First-principles data

HSE06 + SOC gives BaAg2GeSe4 in #23 an intrinsic carrier concentration n_i at T = 600 K of 2.3e+15 per cm³ and an intrinsic carrier concentration n_i at T = 900 K of 9.4e+16 per cm³. r²SCAN gives ScIn3S6 in #146 a phonon free energy F_ph(50 K) of 36 meV per atom, a phonon free energy F_ph(100 K) of 32 meV per atom, a phonon free energy F_ph(200 K) of 15 meV per atom, a phonon free energy F_ph(298 K) of -12 meV per atom, a phonon free energy F_ph(600 K) of -139 meV per atom and a phonon free energy F_ph(1000 K) of -365 meV per atom.